First-principles data

Formula  Symmetry  System  Functional  Remark  Work function [eV]
Mg6PtGa2  P-62m  (10-10) facet, t_film = 13.4 Å  GGA-PBEsol  -  3.86
palladium tetrafluoride  Fdd2  (100) facet, t_film = 11.5 Å  GGA-PBEsol  -  8.57
Ir2CoNi  -  thin film exposing the (100) face, ca. 7 Å thick, outermost cobalt exchanged for iron  HSE12  doubtful  4.55
FePd5  -  thin film exposing the (010) face, ca. 11 Å thick, outermost palladium exchanged for platinum  GGA-PBEsol  -  5.51
Sn5GeSe6  C2/m  (010) facet, t_film = 6.2 Å  r²SCAN  -  4.29
MgLaCu  P-62m  (10-10) facet, t_film = 19.8 Å  EV93  -  2.50
TaW2MoN4  P-6m2  (11-20) facet, t_film = 4.3 Å  r²SCAN+SOC  -  4.12
LuFe4Ge2  -  (100) film, about 10 Å thick, with Pb for the outermost Ge  r²SCAN  doubtful  4.39